Calculated properties

1. ZrC, (001) film, about 9 Å thick, with Ti for the outermost Zr: DFT-PBE density of states within about 0.2 eV of the Fermi level 0.155 states/eV per atom
2. WVS2Te2 (P-6m2), Se substituting for Te, 1 in 8: PBE+D3(BJ) lattice constant a 3.259 Å, lattice constant c 13.02 Å, mean distance from the doped site to its 3 nearest neighbours 2.446 Å, change in volume per atom -0.975 %
3. bcc Fe (No. 229): MEAM (force field) shear modulus (Hill average) 86.21 GPa, Young's modulus (Hill average) 221.9 GPa, elastic constant C11 242.3 GPa, elastic constant C12 139.0 GPa, elastic constant C44 121.5 GPa, Poisson's ratio (Hill average) 0.287; vs experiment: shear modulus 82 GPa (α, 293 K), Young's modulus 211.4 GPa (293 K, soft iron), C11 237 GPa (α, single crystal), C12 141 GPa (α, single crystal), C44 118 GPa (single crystal, 300 K), Poisson's ratio 0.29 (Armco iron)
4. Ni2FeMn (No. 123), (110) surface plane, thickness t = 5.6 Å: DFT-PBE surface energy 1.98 J/m²
5. MoWSi4 (No. 67): DFT-PBEsol lattice constant a 4.522 Å, lattice constant b 7.820 Å, lattice constant c 9.050 Å
6. In2SeS (No. 160), isolated sheet, 4L: rVV10 electron effective mass 0.15 electron masses
7. rock-salt MgO: GW (G0W0 from PBE) computed band gap 7.34 eV; vs experiment: band gap 8.0 eV (probably optical gap)
8. Ti4ZrHfN6 (No. 12), neutral N vacancy (VN) (next to 1 Hf, 3 Ti and 2 Zr), 24-atom supercell: DFT (LDA) density of states within about 0.4 eV of the Fermi level 0.394 states/eV per atom
9. Hf3WAl2C2 (P3m1), Si substituting for C (next to 3 Hf and 3 W), 25% Si: DFT-PBEsol density of states within about 0.4 eV of the Fermi level 0.408 states/eV per atom
10. NiB (No. 63), (001) surface plane, thickness t = 7.4 Å: DFT-PBE density of states within about 0.2 eV of the Fermi level 0.341 states/eV per atom
11. HfNiSi (F-43m), (110) surface, 6.1 Å film: RPBE (remark: doubtful: it includes the strain energy of another functional's geometry) surface energy 2.13 J/m²
12. NiPtSi2 (No. 31), (100) surface plane, thickness t = 5.3 Å: DFT-PBE mean distance to the nearest neighbour 2.307 Å, distance between the film's outermost nuclei 3.381 Å, shortest distance between two atoms 2.249 Å
13. AlGa3InP5 (No. 160): PET-OMat-S (machine-learned potential) elastic constant C44 38.89 GPa, Poisson's ratio (Hill average) 0.249, Vickers hardness (empirical estimate) 6.603 GPa, longitudinal speed of sound in a polycrystal 5.845 km/s, transverse speed of sound in a polycrystal 3.380 km/s, elastic Debye temperature 399.0 K
14. Nb2WCrN2 (P4mm), neutral Nb-on-W antisite, 24-atom cell, from the pure elements: DFT-PBE formation energy -0.18 eV
15. WTa2Si6 (No. 21), (001) surface plane, thickness t = 13.1 Å: DFT-PBE work function 4.01 eV
16. Ru2Rh (No. 164), (10-11) surface plane, thickness t = 11.0 Å: DFT-PBEsol density of states within about 0.2 eV of the Fermi level 1.321 states/eV per atom
17. Bi6TeSe5 (No. 156), Cl-for-Se substitution (ClSe) (site 4 of 5), on 1 of 15 sublattice sites: PBE+D3(BJ) lattice constant a 4.281 Å, lattice constant c 22.67 Å, mean distance from the doped site to its 3 nearest neighbours 2.947 Å, change in volume per atom 0.645 %
18. Hg2Na, (10-10) surface slab, roughly 14 Å in thickness, outermost Hg sites occupied by Ag: DFT-PBE work function 3.91 eV
19. PdPtSi2 (No. 99), Ge-for-Si substitution (GeSi) (next to 4 Pd and 2 Pt), on 1 of 16 sublattice sites: DFT-PBE density of states within about 0.4 eV of the Fermi level 0.229 states/eV per atom
20. MnLiAsO4 (No. 82), (100) surface plane, thickness t = 7.5 Å: DFT-PBE largest spin moment on one atom 4.418 μB
21. Cd5S2Se2Te (No. 44): DFT-PBEsol shear modulus (Hill average) 15.92 GPa, Young's modulus (Hill average) 43.40 GPa, Poisson's ratio (Hill average) 0.363, longitudinal speed of sound in a polycrystal 3.688 km/s, transverse speed of sound in a polycrystal 1.711 km/s
22. NiTiGe2 (No. 31): DFT-PBE lowest optical phonon at the zone centre (negative if imaginary) 47.89 cm⁻¹
23. ZnCa3F8 (No. 221): revPBE volume 13.5 Å³ per atom
24. Nb2ZrCaO8 (No. 5): DFT (LDA) computed band gap 3.04 eV